Simulation summary

Ru (P6$_{3}$/mmc, #194), pair of substitutional Ti and P atoms on the Ru sublattice, 96-site supercell, 2.78 Å apart, on lattice sites 2.71 Å apart, sharing 4 host neighbours / r²SCAN / shortest P-Ru interatomic distance 2.56 Å / P off-site displacement 0.14 Å